First-principles data

formula; space group; functional; atomic volume [Å^3/atom]
AsKMg; P63mc; PBEsol; 32.4
ordered GeTe0.25S0.75; Pm-3m; MACE-MPA-0 (machine-learned potential); 22.1
Ru2Ti; I41/amd; PBEsol; 14.0
Cl2HIn; P4/mmm; PET-MAD-S 1.6 (machine-learned potential); 24.1
Sr2TiSnO6; I4/m; PBEsol; 12.5
HfCo2Si; P4/mmm; PET-OMat-S (machine-learned potential); 12.9
AlAsGaIn2Sb3; Amm2; PBE+D3(BJ); 30.6
Ge2N4Sn; P21/m; PBE; 14.2
Al2As2GaP; P3m1; PBEsol; 22.0
AlC2V; P63mc; PBEsol; 11.5
Hf2N4Ti5Zr; Amm2; PET-OMat-S (machine-learned potential); 13.7
delta-Al3Pd2; P-3m1; PBE; 16.3